DFT results

crystal; space group; system; functional; remark; result
amorphous InGaZnO4 cooled from the melt at 270 K/ps; -; "Zn atom (neighbours O at 1.90, 1.91, 1.99 and 2.22 Å; nearest metal Zn at 2.68 Å; 2.7 Å from the defect) at an O vacancy (charge +2; the missing O was bonded to 2 Ga and 1 Zn; nearest metals Ga at 2.1 Å, Ga at 2.7 Å, Zn at 2.7 Å, Ga at 3.4 Å and Zn at 3.9 Å)"; HSE06 on r²SCAN geometries; "such values missed their lab check; a learned potential made the glass"; "quadrupole coupling C_Q of ⁶⁷Zn 38.6 MHz; field-gradient asymmetry η 0.88"
amorphous SiO2 surface with an OH density of 4.1 nm⁻²; -; "reaction O-H* + Mo(C6H6)2 → O-Mo(C6H6)(C6H6·H)* at a full inhibitor layer of bis(dimethylamino)dimethylsilane (bound by SiMe2(NMe2)2 + H* → SiC4H12N* + C2H7N; 2.1 per nm²), 1.45 nm² cell, gas at 10 Pa"; transition-state theory on optB88-vdW//r²SCAN+rVV10; "not checked against measurements; a structure isn't fully relaxed; one patch of a glass that a learned potential made; the product can fall back, so it assumes a further step that takes 1 s; the slab has a lower form; with estimated vibrations"; "log10 of the net rate per site in s⁻¹, ignoring competing reactions (150 °C) -23.1; log10 of the net rate per site in s⁻¹, ignoring competing reactions (250 °C) -21.4; log10 of the net rate per site in s⁻¹, ignoring competing reactions (350 °C) -20.2"
amorphous HfO2 surface with an OH density of 6.7 nm⁻²; -; reaction O-H* + BCl3 → O-BCl2* + HCl, 1.19 nm² cell; HSE06-D3(BJ)//r²SCAN+rVV10; "r2SCAN+rVV10 missed its lab check on barriers; includes a surface proton's move; one patch of a glass that a learned potential made; the products lie above the transition state; the saddle covers only an earlier part of the step"; activation barrier (from the adsorbed state) 0.37 eV
gaseous CoF2(NH2)⁺; -; sextet, cation of: amidodifluorocobalt; ωB97X-D3(BJ); a ground state's spin is unsure; "zero-point energy 0.775 eV; lowest harmonic wavenumber 92 cm-1; highest harmonic wavenumber 3538 cm-1"
amorphous TiO2 surface with an OH density of 4.1 nm⁻²; -; reaction pyridine → C5H5N(H)* (in which the surface's O-H bond parts, with what it took from the surface in brackets), 1.46 nm² cell, gas at 10 Pa; transition-state theory on rev-vdW-DF2//r²SCAN+rVV10; "this method missed its lab check on sticking probabilities; no saddle was found; one patch of a glass that a learned potential made; the product can fall back, so it assumes a further step that takes 1 s"; "log10 of the net rate per site in s⁻¹, ignoring competing reactions (150 °C) 2.4; log10 of the net rate per site in s⁻¹, ignoring competing reactions (250 °C) -0.5; log10 of the net rate per site in s⁻¹, ignoring competing reactions (350 °C) -2.5; log10 of the net rate per site in s⁻¹, ignoring competing reactions (450 °C) -3.9"
aqueous cleavage of the Ga-O bond of [Ga(OH)3-OSi(OH)3]⁻ (a cluster model of a silicate of Ga) by F⁻; -; 3 further explicit waters, etchant at 1 mol/L, a path on which the metal first binds the new group; r²SCAN-D4/SMD//B3LYP-D4; "this method missed its lab check; the change with temperature is unreliable; continuum solvation is poor at so high a charge; the metal has fewer neighbors than in many solids, so may react far more easily than its film; the metal may hold too few waters; ωB97M-V's barriers on metals are below measured ones; forms with a further bridge, which can be much lower, were left out"; log10 of the Eyring rate per bond in s⁻¹ (80 °C, 1 mol/L of etchant) 3.8
adsorbate-free GaN(10-10) with one Sc incorporated in the top layer at the closest like site not bonded to the reaction center; -; "reaction NH3(g) → NH2* + H* (dissociative adsorption; NH2 goes to the Ga atom and H to the N atom) at two bonded surface atoms (bare Ga and bare N), 1.32 nm² cell"; r²SCAN+rVV10; "not checked against measurements; the adsorbed state is at another site"; adsorption energy before reaction (negative if bound) -1.62 eV
gas-phase dissociative ionization e⁻ + Al(vinyl) → Al + C2H3⁺ + 2 e⁻; -; -; B2GP-PLYP-D3(BJ)//ωB97X-D3(BJ); not checked against measurements; thermochemical threshold energy at 0 K 11.98 eV
4H-carborundum; -; palladium incorporated on the carbon sublattice, 4H polytype, hexagonal (h) C site, charge +2, no free-carrier scattering, averaged over directions; HSE06 (partly with r²SCAN force constants) + T-matrix and Boltzmann transport; "the same calculation in r2SCAN missed its lab check on dopants that give free carriers; the defect's scattering is probably a little low; from a small supercell, whose images affect the defect strongly"; "lattice thermal conductivity at 300 K (1e17 defects/cm³) 469 W/(m K); lattice thermal conductivity at 300 K (1e18 defects/cm³) 451 W/(m K); lattice thermal conductivity at 300 K (1e19 defects/cm³) 370 W/(m K); lattice thermal conductivity at 300 K (1e20 defects/cm³) 167 W/(m K)"
perovskite CaZrO3; -; (110) film at 0% biaxial strain, space group P-1, pseudocubic axes a ≤ b; r²SCAN+rVV10; "this method missed its lab check; r2SCAN+rVV10 missed a lab check of how strain shifts anatase's soft mode"; "soft-mode frequency along a 86 cm-1; soft-mode frequency along b 179 cm-1; soft-mode frequency along c 179 cm-1; soft-mode share of the ionic permittivity along a 0.65; soft-mode share of the ionic permittivity along b 0.14; soft-mode share of the ionic permittivity along c 0.14"
TS2 for Si–Ge cleavage in Si(GeH3)F2-GeH3 (SiGe cluster model) by F⁻ in water; -; "3 further explicit waters, etchant at 1 mol/L, associative path; at this point: Si-Ge breaks"; B3LYP-D4/C-PCM; -; "Si-Ge distance (bond to the leaving group) 3.522 Å; magnitude of the imaginary frequency 41 cm-1"
silicon-doped wurtzite AlN (6.25% of the cation sites) with 2.08% compensating cation vacancies; -; (0001) film at 0% biaxial strain, one quasi-random Al44Si3N48 cell; DFT-PBEsol; the same calculation in r2SCAN+rVV10 missed its lab check; "optical permittivity perpendicular to c 4.56; optical permittivity along c 4.78"
amorphous Si3N4 with 4.3 NH2 and 4.3 NH per nm²; -; "reaction Mo(CO)6 → MoC6O6(NH2)* (in which the surface's Si-N bond parts, with what it took from the surface in brackets) at a full inhibitor layer of 1,2,4-triazole (bound by triazole + NH2* → C2H2N3* + NH3; 3.4 per nm²), less one molecule per cell,, 1.16 nm² cell, gas at 10 Pa"; transition-state theory on ωB97M-V//r²SCAN+rVV10; "not checked against measurements; its edge-sharing tetrahedra may be unusually reactive; one patch of a glass that a learned potential made; the slab has a lower form; with estimated vibrations"; log10 of the rate constant of the reaction from the adsorbed state in s⁻¹ (250 °C) -9.3
Ru (ruthenium metal); Fm-3m; shear displacement of 1/6[11-2] across the (111) slip plane, beside an intrinsic fault, as in twinning; DFT-r2SCAN; -; slip vector length 1.546 Å
wet-etch step in which aqueous H3O⁺ breaks the Si-Br bond of Si(SiH3)3-Br (a model cluster for silicon previously etched with a halogen) by acid hydrolysis; -; 3 further explicit waters, etchant at 1 mol/L, associative path; DLPNO-CCSD(T)/CBS//B3LYP-D4 plus ωB97M-V/SMD solvation; "this method missed its lab check; no saddle was found, so a constrained structure stands in for it; probably too high, as the hydronium must stay beside the bond"; "Gibbs energy of the first transition state relative to the separated reactants (Si-O forms, 25 °C) 66.9 kJ/mol; Gibbs energy of the second transition state relative to the separated reactants (Si-Br breaks and H transfer, 25 °C) 102.4 kJ/mol"
Al2Ti; Cmmm; randomly distributed Ti_Al substitutional defects, 6.2 per 100 lattice sites, or 9% of the Al sites; r²SCAN on PBEsol geometries; run without spin, though such a defect may be magnetic; "rough share of the projected density of states at the Fermi level (on Ti) 94 %; rough share of the projected density of states at the Fermi level (on Al) 6 %"
amorphous CaMgSi2O6; -; reaction Ca-O + H2O → Ca-OH + H-O of one molecule with one Ca-O bond, at one 2.27 Å bond picked as typical, with the attacked Ca bonded to 6 O, and the leaving O to 1 Si and 2 Ca at angles of 117° and 135° to the bond, with the molecule beside it, before it reacts; r²SCAN+rVV10; "a learned potential made the glass; other bonds change too"; "distance from the attacked Ca to the leaving O 2.32 Å; distance from the attacked Ca to the molecule's O 3.18 Å; distance from the molecule's O to the transferred H 1.00 Å; distance from the leaving O to the transferred H 1.58 Å"
isolated neutral Cr–W atom pair; -; lowest electronic state found, head-on collision, by centre-of-mass energy; scalar-relativistic ωB97M-V; "not checked against measurements; lacks spin-orbit coupling, which matters here"; "distance of closest approach (at 1 eV) 1.654 Å; distance of closest approach (at 3 eV) 1.557 Å; distance of closest approach (at 10 eV) 1.406 Å; distance of closest approach (at 30 eV) 1.243 Å; distance of closest approach (at 100 eV) 1.034 Å"
H-terminated Si(100)-(2×1) (one H per dimer atom); -; "C atom (in C6H19AlN3; bonded to 3 H and N; C-N 1.45 Å; one of 4 alike) of reacted Al(NMe2)3 (turned into C6H19AlN3 (with H from the slab, on Si)), coverage 0.85 per nm²"; PBEsol ΔSCF on r²SCAN+rVV10 geometries; "not checked against measurements; other products may be lower"; core-level C 1s binding-energy shift (relative to C bonded to 3 H and N in gaseous Al(NMe2)3) -0.89 eV
amorphous oxide with a metal composition of In:Ga:Zn = 2:1:1; -; "O atom (bonded to 2 In and 1 Ga; 3.24 Å from the defect) at an O vacancy (charge 0; the missing O was bonded to 2 In and 1 Ga; nearest metals In at 1.6 Å, In at 1.8 Å, In at 2.7 Å, Ga at 2.8 Å and Ga at 3.4 Å)"; LAK on r²SCAN geometries; "such values missed their lab check; a learned potential made the glass"; quadrupole coupling C_Q of ¹⁷O 5.14 MHz
reaction SnH3Br(g) + e⁻ → SnH2Br(g) + H⁻(g); -; -; B2GP-PLYP-D3(BJ)//ωB97X-D3(BJ); not checked against measurements; thermochemical threshold energy at 0 K 2.53 eV
Ce-doped tetragonal HfO2 (P42/nmc) with 6.25% of the cation sites substituted; -; clamped to the polar phase's (001) plane at -3% biaxial strain, in its own lowest orientation, one quasi-random Hf30Ce2O64 cell; DFT-PBEsol; not checked against measurements; "shortest edge of the pseudocubic cell 4.894 Å; middle edge of the pseudocubic cell 5.090 Å; longest edge of the pseudocubic cell 5.233 Å"
amorphous In-Zn oxide (In:Zn = 1:3); -; "Zn atom (bonded to 4 O; 3.99 Å from the defect) at an O vacancy holding one H (charge +1; as H on metal; the missing O was bonded to 1 In and 3 Zn; nearest metals Zn at 1.7 Å, In at 2.1 Å, Zn at 2.2 Å, Zn at 2.5 Å and Zn at 3.1 Å)"; DFT-r2SCAN; "not checked against measurements; a learned potential made the glass; without the cell's charged background, about 0.2 eV higher per unit of positive charge; with the core hole its sign may differ"; "initial-state Zn 1s binding-energy shift (relative to its element's mean in the defect-free film) 0.53 eV; initial-state Zn 1s binding-energy shift (relative to the same atom without the defect) 0.40 eV"
the gas-phase dissociative electron attachment e⁻ + In(SH)2 → In(SH)⁻ + SH; -; -; PBE0-D3(BJ)//ωB97X-D3(BJ); not checked against measurements; thermochemical threshold energy at 0 K 0.96 eV
monoclinic ZrO2; P21/c; interstitial As; G₀W₀@r²SCAN + r²SCAN relaxation energies; "a lower state may be missing; an unsure finite-size correction; the host's gap may be too narrow; not converged with the cell's size; not checked against measurements"; transition level above valence band (+5/+3) 1.21 eV
TaN (tantalum mononitride); Fm-3m; in shear on (001) along [110], other stresses relaxed; DFT-PBEsol; "the same calculation in r2SCAN missed its lab check; in r2SCAN the structure is unstable, or nearly so, even before it's strained; another distortion may set in much earlier; earlier instabilities weren't tested"; ideal shear strength (first peak of the true stress) 28.3 GPa
clean Si0.25Ge0.75(001)-2×1; -; band of the Si-H stretch of SiH3 bonded to Si (one mode per cell) at the reacting site after the step SiH4(g) → SiH3* + H* (at the two atoms of one dimer (bare Si and bare Si)), 2.5 nm² cell; rev-vdW-DF2; "not checked against measurements; the product may have lower forms"; infrared intensity (per cell, field normal to the surface) 24 km/mol
H-terminated Ge(100)-(2×1) (one H per dimer atom); -; "etch step (*Ge)GeF3 + H2O(g) → *GeH + GeF3(OH)(g) (H2O breaking the last Ge-Ge back bond; once the site has reacted with 2 HF), 1.28 nm² cell"; r²SCAN+rVV10; not checked against measurements; adsorption energy before reaction (negative if bound) -0.37 eV
the reaction SiH2N(CH3)2* → SiHN(CH3)2* + H* on Mo(321); -; -; harmonic transition-state theory on RPBE//rev-vdW-DF2; -; "log10 of the forward rate constant in s⁻¹ (200 °C) 12.4; log10 of the forward rate constant in s⁻¹ (300 °C) 12.6; log10 of the forward rate constant in s⁻¹ (400 °C) 12.7; log10 of the backward rate constant in s⁻¹ (300 °C, per site at unit coverages) 7.2"
CH2N adsorbate on NbSi2(10-12), Si-terminated; -; -; RPBE//rev-vdW-DF2; "the same calculation in rev-vdW-DF2 missed its lab check; the surface itself rearranges"; formation energy (against CH4(g), NH3(g) and H2(g)) 1.42 eV
gas-phase release of a singly charged chlorine cation from RuCl2(NH2)⁺ to form RuCl(NH2); -; -; ωB97M-V//ωB97X-D3(BJ); not checked against measurements; dissociation energy at 0 K 7.30 eV
pristine (100) surface of TiN; -; "reaction MoOF4 → MoOF3* + F* at a full inhibitor layer of bis(dimethylamino)dimethylsilane (bound by SiMe2(NMe2)2 → SiC4H12N* + C2H6N*; 1.1 per nm²), 1.78 nm² cell, gas at 10 Pa"; transition-state theory on r²SCAN+rVV10; "not checked against measurements; its electronic state is in doubt; with estimated vibrations"; "Arrhenius activation energy of the reaction from the adsorbed state (400 °C) 1.30 eV; log10 of the prefactor of the reaction from the adsorbed state in s⁻¹ (400 °C) 13.2; log10 of the rate constant of the reaction from the adsorbed state in s⁻¹ (400 °C) 3.5; log10 of the reverse rate constant in s⁻¹ (400 °C) 4.8; log10 of the forward rate per site in s⁻¹, ignoring the reverse reaction (400 °C) 3.4"